Calculated properties

a single W adatom on Ta(110) with Al in a quarter of its top layer / transition-state theory on r²SCAN+rVV10 (remark: not checked against measurements; the added element's arrangement is assumed; the prefactor is assumed, and may be tenfold off) / exchange frequency per pathway with a surface atom at 25 °C: 1.7e-14 s⁻¹ / exchange frequency per pathway with a surface atom at 100 °C: 3.3e-09 s⁻¹ / exchange frequency per pathway with a surface atom at 250 °C: 0.0036 s⁻¹ / exchange frequency per pathway with a surface atom at 400 °C: 8.1 s⁻¹
single Ir adatom on fcc Co(100) / transition-state theory on r²SCAN+rVV10 with RPBE's prefactor (remark: this method missed its lab check on barriers; probably depends on the cell's size; the prefactor is assumed, and may be tenfold off) / exchange frequency per pathway with a surface atom at 25 °C: 6.6e-19 s⁻¹ / exchange frequency per pathway with a surface atom at 100 °C: 9.1e-13 s⁻¹ / exchange frequency per pathway with a surface atom at 250 °C: 8.9e-06 s⁻¹ / exchange frequency per pathway with a surface atom at 400 °C: 0.067 s⁻¹
individual Cu ad-atom on Cu(100) whose topmost layer has one in four atoms replaced by Ag / transition-state theory on PBEsol with r²SCAN+rVV10's prefactor (remark: not checked against measurements; the added element's arrangement is assumed; the prefactor is assumed, and may be tenfold off) / exchange frequency per pathway with a surface atom at 25 °C: 460 s⁻¹ / exchange frequency per pathway with a surface atom at 100 °C: 48000 s⁻¹ / exchange frequency per pathway with a surface atom at 250 °C: 9.6e+06 s⁻¹ / exchange frequency per pathway with a surface atom at 400 °C: 1.8e+08 s⁻¹
a single Ru adatom on Mo(110) with Cr in a quarter of its top layer / transition-state theory on RPBE with PBEsol's prefactor (remark: not checked against measurements; the added element's arrangement is assumed; the prefactor is assumed, and may be tenfold off) / exchange frequency per pathway with a surface atom at 25 °C: 3.4e-21 s⁻¹ / exchange frequency per pathway with a surface atom at 100 °C: 1.3e-14 s⁻¹ / exchange frequency per pathway with a surface atom at 250 °C: 4.3e-07 s⁻¹ / exchange frequency per pathway with a surface atom at 400 °C: 0.0062 s⁻¹
lone Ag adatom on a coherently strained 2 ML Ag overlayer on W(110) / transition-state theory on RPBE with r²SCAN+rVV10's prefactor (remark: not checked against measurements; a lower route may have been missed; the added element's arrangement is assumed; the prefactor is assumed, and may be tenfold off) / exchange frequency per pathway with a surface atom at 25 °C: 2800 s⁻¹ / exchange frequency per pathway with a surface atom at 100 °C: 170000 s⁻¹ / exchange frequency per pathway with a surface atom at 250 °C: 1.8e+07 s⁻¹ / exchange frequency per pathway with a surface atom at 400 °C: 2.4e+08 s⁻¹
individual Ru ad-atom on Ru(0001) whose topmost layer has one in four atoms replaced by Sb / transition-state theory on PBEsol (remark: not checked against measurements; functionals disagree on its spin; the added element's arrangement is assumed; the prefactor is assumed, and may be tenfold off) / exchange frequency per pathway with a surface atom at 25 °C: 0.0066 s⁻¹ / exchange frequency per pathway with a surface atom at 100 °C: 5.6 s⁻¹ / exchange frequency per pathway with a surface atom at 250 °C: 12000 s⁻¹ / exchange frequency per pathway with a surface atom at 400 °C: 870000 s⁻¹